Calculations on the Sc_Ga-Fe_Ga associate in wurtzite GaN (charge +1, spin 2, about C1 symmetry, nucleus: Fe with 4 N at 1.87 to 1.94 Å, part of the defect and with the most spin) with PBEsol on HSE06 geometries (remark: transition-metal guests' couplings missed their lab check; the orbital term is left out, and may be large) yield an isotropic component of the ⁵⁷Fe A tensor of -11.3 MHz and an anisotropic ⁵⁷Fe hyperfine coupling constant b (A∥ = a + 2b) of 2.89 MHz.
With DFT-HSE06, we obtain for Ba on Al's site in InAl3P4 in P-43m (an ordered alloy) (remark: the host's gap may be too narrow; not checked against measurements) a transition level (2+/0) above E_v of 0.33 eV, a transition level (2+/0) below E_c of 2.07 eV, an acceptor ionization energy (0/-) of 0.92 eV and an acceptor level (0/-) below E_c of 1.48 eV.
With DFT-r2SCAN, we obtain for an In atom (bonded to 6 O; 3.85 Å from the defect) at an O vacancy (charge +2; the missing O was bonded to 4 In; nearest metals In at 2.3 Å, In at 2.4 Å, In at 2.5 Å, In at 2.8 Å and In at 3.0 Å) in non-crystalline In-Ga oxide of metal composition In:Ga = 2:1 (remark: not checked against measurements; a learned potential made the glass; without the cell's charged background, about 0.2 eV higher per unit of positive charge; with the core hole its sign may differ) an In 1s binding energy shift in the initial-state approximation, relative to the In mean in the pristine film of 0.35 eV and an In 1s binding energy shift without final-state effects, relative to the same atom in the absence of the defect of 0.01 eV.
Calculations on one Ga atom on free-standing monolayer 1H-MoSe2 with a vacancy of one Mo and three of its Se neighbours (cut from the upper face) with HSE06+rVV10 on r2SCAN+rVV10 geometries (remark: the same calculation in r2SCAN+rVV10 missed its lab check) yield an E_bind at the most favourable binding site, free-atom reference, positive when bound of 3.37 eV, a transition-state energy for penetration relative to the free atom of -2.55 eV, a most favourable site energy, adatom on the perfect sheet taken as zero of -2.02 eV and an energy difference between the penetration transition state and an adatom on the pristine sheet, positive if the transition state is higher of -1.20 eV.
Calculations on MoCl5 on the Si(100)-(2×1):F surface, one F on every dimer atom (coverage 0.85 per nm², reacted: split into MoCl4 (on Si) and Cl (on Si), 1 Mo-Cl bond opened) with ωB97M-V//r2SCAN+rVV10 (remark: not checked against measurements; other products may be lower) yield a reactive adsorption energy from the gas (negative if exothermic) of -1.12 eV.
With DD-r2SCAN, we obtain for Al on Ge's site next to In on Ge's site in diamond-cubic Ge in Fd-3m (net spin 1 μB at charge -1 and 0 μB at charge -2) (remark: the pair isn't bound at some charges; such values missed their lab check) a vertical optical emission energy, conduction band to defect, charge -1 before capture of 0.14 eV, a vertical excitation energy from the defect level to the CBM, initial charge state -2 of 0.40 eV, a vertical emission energy for radiative capture of a hole by the defect in charge state -2 of 0.30 eV and a vertical excitation energy from the VBM to the defect level, initial charge state -1 of 0.56 eV.
Calculations on an unsupported (001) nanosheet comprising 6 cationic layers of orthorhombic Pca21-ZrO2 (bulk P ∥ c, 1×2 cell, 1 × [OH⁻(ads) on the +P face, H⁺(ads) on the −P face] per 53 Å² cell) with r2SCAN on r2SCAN+rVV10 geometries (remark: not checked against measurements; includes the effect of the field from its faces' net charge; rough, as the bare film leaves this phase) yield a ΔE per surface charge pair added by H2O uptake, vs. the bare slab (negative if favorable) of 0.139 eV.
Calculations on N_O in amorphous In-Ga-Zn-O (In:Ga:Zn = 2:3:1) (on O site, pre-defect bond distances 1.98 Å to Ga and 2.14/2.20/2.28 Å to In, E_C − E_F = 0, w.r.t. ½N2 and ½O2) with DFT-HSE06 (remark: a learned potential made the glass; not checked against measurements, and a related check on crystals missed; one site in one model) yield an E^f (q = +1) of 4.60 eV.
Calculations on *CH3C(CH3)OH → *CH3C(CH2)OH + *H over W(110) with r2SCAN+rVV10//rev-vdW-DF2 (remark: not checked against measurements) yield a reaction energy with each species adsorbed separately of -1.15 eV.
Calculations on the C_N-C_N associate in zinc-blende BN (lowest formation energy configuration for each q) with DD-r2SCAN (remark: not checked against measurements) yield a P_min (q = +1, E_F at VBM), lowest principal value of the elastic dipole tensor P_ij (P > 0 for expansion) of 1.9 eV, an intermediate principal double-force moment of the defect (elastic dipole, positive = expansive), charge +1, Fermi level at the top of the valence band of 16.9 eV and an elastic dipole tensor, max. principal value (q = +1, E_F at VBM, > 0 for expansion) of 18.3 eV.
With HSE06 on r2SCAN geometries, we obtain for a Ga atom (bonded to 4 O and 1 H; to 5 O without the defect; 2.08 Å from the defect) at an O vacancy holding one H (charge +1; as H on metal; the missing O was bonded to 3 Ga; nearest metals Ga at 1.9 Å, Ga at 2.1 Å, Ga at 2.1 Å, Ga at 3.0 Å and Ga at 3.2 Å) in Ga2O3 in the amorphous state (remark: such values missed their lab check; a learned potential made the glass) a ⁷¹Ga quadrupolar coupling constant C_Q of -20.2 MHz.
With HSE06 on r2SCAN geometries, we obtain for an H atom (of a hydroxyl; nearest O at 0.967 and 2.41 Å; its O has In at 2.27 Å (which has 5 O), In at 2.28 Å (5 O), In at 2.29 Å (6 O)) at interstitial H (charge +1; as a hydroxyl; nearest metals In at 2.5 Å, Ga at 2.6 Å, In at 2.7 Å, In at 2.7 Å and In at 2.7 Å) in amorphous 3:1:1 indium-gallium-zinc oxide (remark: such values missed their lab check, which had only other elements; a learned potential made the glass) a ²H quadrupolar coupling constant (C_Q) of 0.305 MHz and a quadrupolar asymmetry parameter η_Q of 0.04.
Calculations on a single Sn adatom at a close-packed step of Ta(110) with transition-state theory on PBEsol (remark: the same calculation in r2SCAN+rVV10 missed its lab check on barriers; the prefactor is assumed, and may be tenfold off) yield a rate constant k(25 °C) per path for descent of the step by the exchange mechanism of 2.5 s⁻¹, a rate constant k(100 °C) per path for descent of the step by the exchange mechanism of 580 s⁻¹, a rate constant k(250 °C) per path for descent of the step by the exchange mechanism of 280000 s⁻¹ and a rate constant k(400 °C) per path for descent of the step by the exchange mechanism of 8.7e+06 s⁻¹.
Calculations on Lu2Ni2Al in Immm with PBEsol + Boltzmann transport (remark: the same calculation in r2SCAN missed its lab check) yield an electron mean free path λ along a at 295 K, from the ρλ product and the phonon-limited resistivity of 7.73 nm, a phonon-limited electron mean free path at 295 K along the b axis, calculated as ρλ divided by the phonon-limited resistivity of 5.61 nm, an electron mean free path λ along c at 295 K, from the ρλ product and the phonon-limited resistivity of 5.45 nm, an a-axis electron mean free path at 295 K (current-weighted average) of 8.31 nm, a b-axis electron mean free path at 295 K (current-weighted average) of 6.27 nm and a λ_e along c (current-weighted, T = 295 K) of 6.07 nm.
Calculations on an uncharged 180° domain wall in an NbOI2-type monolayer of NbOFCl (Cl and F on alternate bridges, with the metals paired across Cl) (started between two pairs of chains, two walls per 4 cells) with DFT-PBEsol (remark: not checked against measurements; the wall may be at a saddle, and functionals differ widely) yield a domain wall formation energy (< 0 when stripe domains are lower in energy) of -2.01 meV/Å, a domain-wall width estimated from the steepest between-row gradient of 3.1 Å and a ratio of the peak polar displacement between domain walls to that of the monodomain layer of 1.07.
Calculations on an O atom (neighbours Ga at 1.81 Å (which has 4 O), Zn at 1.98 Å (4 O), Zn at 2.01 Å (4 O); 3.98 Å from the defect) at interstitial H (charge -1; as H on metal; nearest metals Zn at 1.6 Å, Zn at 2.0 Å, Zn at 3.2 Å, Ga at 3.2 Å and Zn at 3.5 Å) in non-crystalline Ga-Zn oxide of metal composition Ga:Zn = 1:1 with DFT-r2SCAN (remark: such values missed their lab check; a learned potential made the glass; usually not the lowest form at this charge; the sign means little, as η is near 1) yield an electric quadrupole coupling constant C_Q of the O-17 nucleus of -5.49 MHz and a quadrupolar asymmetry parameter η_Q of 0.93.